{"compound": "gaseous Mo(NMe2)4", "system": "name: tetrakis(dimethylamido)molybdenum", "method": "PBE0-D3(BJ)//ωB97X-D3(BJ)", "remark": "not checked against measurements; the ion is at best metastable", "electron affinity E(optimized neutral) − E(optimized anion) [eV]": -0.21, "E(neutral) − E(anion) at the anion's equilibrium geometry [eV]": 0.39}
{"compound": "gaseous CF3CF2CFI", "method": "ωB97M-V//ωB97X-D3(BJ)", "remark": "not checked against measurements", "electron affinity E(optimized neutral) − E(optimized anion) [eV]": 2.36}
{"compound": "gaseous CF3CF2CH3", "system": "name: 1,1,1,2,2-pentafluoropropane", "method": "ωB97M-V//ωB97X-D3(BJ)", "remark": "not checked against measurements; the ion is at best metastable", "adiabatic EA with a considerably stretched optimized anion [eV]": -0.92, "vertical detachment energy (VDE) of the highly stretched anion [eV]": 2.42}
{"compound": "gaseous SiF3I", "system": "name: trifluoroiodosilane", "method": "B2GP-PLYP-D3(BJ)//ωB97X-D3(BJ)", "remark": "not checked against measurements", "electron affinity E(optimized neutral) − E(optimized anion) [eV]": 0.69, "E(neutral) − E(anion) at the anion's equilibrium geometry [eV]": 2.62}
{"compound": "gaseous MgMe2", "system": "name: dimethylmagnesium", "method": "B2GP-PLYP-D3(BJ)//ωB97X-D3(BJ)", "remark": "not checked against measurements; the ion is at best metastable", "electron affinity E(optimized neutral) − E(optimized anion) [eV]": 0.02, "E(neutral) − E(anion) at the anion's equilibrium geometry [eV]": 0.39}
{"compound": "gaseous Te(OiPr)", "system": "name: isopropoxotellurium", "method": "ωB97M-V//ωB97X-D3(BJ)", "remark": "not checked against measurements", "electron affinity E(optimized neutral) − E(optimized anion) [eV]": 1.87}
{"compound": "gaseous CF3CH2OCF2", "method": "ωB97M-V//ωB97X-D3(BJ)", "remark": "not checked against measurements", "electron affinity E(optimized neutral) − E(optimized anion) [eV]": 1.84}
{"compound": "gaseous AlH2(tBu)", "system": "name: (tert-butyl)dihydridoaluminium", "method": "r2SCAN-D4//ωB97X-D3(BJ)", "remark": "not checked against measurements", "electron affinity E(optimized neutral) − E(optimized anion) [eV]": 0.57, "E(neutral) − E(anion) at the anion's equilibrium geometry [eV]": 1.19}
{"compound": "gaseous GeCp", "system": "name: (cyclopentadienyl)germanium", "method": "ωB97M-V//ωB97X-D3(BJ)", "remark": "not checked against measurements", "EA_ad (rearranged anion structure) [eV]": 0.59}
{"compound": "gaseous Mo(O2CH)2", "system": "name: bis(formato)molybdenum", "method": "r2SCAN-D4//ωB97X-D3(BJ)", "remark": "not checked against measurements; a ground state's spin is unsure", "EA_ad (rearranged anion structure) [eV]": 0.74, "anion VDE (rearranged anion structure) [eV]": 2.89}
{"compound": "gaseous TaMeCl3", "system": "name: trichloro(methyl)tantalum", "method": "PBE0-D3(BJ)//ωB97X-D3(BJ)", "remark": "not checked against measurements; a ground state's spin is unsure", "electron affinity E(optimized neutral) − E(optimized anion) [eV]": 1.36, "E(neutral) − E(anion) at the anion's equilibrium geometry [eV]": 1.82}
{"compound": "gaseous GeMe2(dmae)", "system": "name: (2-dimethylaminoethoxo)dimethylgermanium", "method": "ωB97M-V//ωB97X-D3(BJ)", "remark": "not checked against measurements", "electron affinity E(optimized neutral) − E(optimized anion) [eV]": 1.54}
{"compound": "gaseous GeCl2(dmae)", "system": "name: dichloro(2-dimethylaminoethoxo)germanium", "method": "ωB97M-V//ωB97X-D3(BJ)", "remark": "not checked against measurements", "EA_ad (rearranged anion structure) [eV]": 3.11}
{"compound": "gaseous CF3CF=CH2", "system": "name: 2,3,3,3-tetrafluoropropene", "method": "CCSD(T)//ωB97X-D3(BJ)", "remark": "the ion is at best metastable", "electron affinity E(optimized neutral) − E(optimized anion) [eV]": -0.49}
{"compound": "gaseous Rh(OMe)", "system": "name: methoxorhodium", "method": "PBE0-D3(BJ)//ωB97X-D3(BJ)", "remark": "not checked against measurements; a ground state's spin is unsure", "electron affinity E(optimized neutral) − E(optimized anion) [eV]": 1.00}
{"compound": "gaseous Ta(NEt)Cl2", "system": "name: dichloro(ethylimido)tantalum", "method": "ωB97M-V//ωB97X-D3(BJ)", "remark": "not checked against measurements", "electron affinity E(optimized neutral) − E(optimized anion) [eV]": 1.47}
{"compound": "gaseous InCl2(NHMe2)", "system": "name: dichloro(dimethylamine)indium", "method": "ωB97M-V//ωB97X-D3(BJ)", "remark": "not checked against measurements", "electron affinity E(optimized neutral) − E(optimized anion) [eV]": 2.67}
{"compound": "gaseous SiHClBrI", "system": "name: bromochloroiodosilane", "method": "ωB97M-V//ωB97X-D3(BJ)", "remark": "not checked against measurements", "electron affinity E(optimized neutral) − E(optimized anion) [eV]": 1.08, "E(neutral) − E(anion) at the anion's equilibrium geometry [eV]": 2.66}
{"compound": "gaseous BiPh3", "system": "name: triphenylbismuth", "method": "r2SCAN-D4//ωB97X-D3(BJ)", "remark": "not checked against measurements; the ion is at best metastable", "electron affinity E(optimized neutral) − E(optimized anion) [eV]": 0.22, "E(neutral) − E(anion) at the anion's equilibrium geometry [eV]": 0.88}
{"compound": "gaseous MoF", "system": "name: molybdenum monofluoride", "method": "PBE0-D3(BJ)//ωB97X-D3(BJ)", "remark": "not checked against measurements; a ground state's spin is unsure", "electron affinity E(optimized neutral) − E(optimized anion) [eV]": 0.65, "E(neutral) − E(anion) at the anion's equilibrium geometry [eV]": 0.67}
{"compound": "gaseous Sb(NMe2)3", "system": "name: tris(dimethylamido)antimony", "method": "ωB97M-V//ωB97X-D3(BJ)", "remark": "not checked against measurements; the ion is at best metastable", "electron affinity E(optimized neutral) − E(optimized anion) [eV]": -0.29, "E(neutral) − E(anion) at the anion's equilibrium geometry [eV]": 0.81}
{"compound": "gaseous Fe(allyl)", "system": "name: (allyl)iron", "method": "B2GP-PLYP-D3(BJ)//ωB97X-D3(BJ)", "remark": "not checked against measurements; a ground state's spin is unsure; an electronic state is unsure", "electron affinity E(optimized neutral) − E(optimized anion) [eV]": 0.54}
{"compound": "gaseous BH(OH2)", "system": "name: aquahydridoboron", "method": "PBE0-D3(BJ)//ωB97X-D3(BJ)", "remark": "not checked against measurements; a structure keeps a stray imaginary mode; the neutral has a lower form; more diffuse functions might bind the anion more", "adiabatic electron affinity (optimised anion fragmented but still loosely held together) [eV]": 3.71}
{"compound": "gaseous CoMe", "system": "name: methylcobalt", "method": "ωB97M-V//ωB97X-D3(BJ)", "remark": "not checked against measurements; a ground state's spin is unsure", "electron affinity E(optimized neutral) − E(optimized anion) [eV]": 0.51, "E(neutral) − E(anion) at the anion's equilibrium geometry [eV]": 0.56}